{"compound": "rhombohedral Cd4Te3Se", "space_group": "R3m", "system": "cadmium-site lithium, site 3a at 0 0 0, in the growth that favours it most", "method": "r²SCAN+rVV10 with HSE06 band edges", "formation energy (EF = Eg/2) [eV]": 0.30}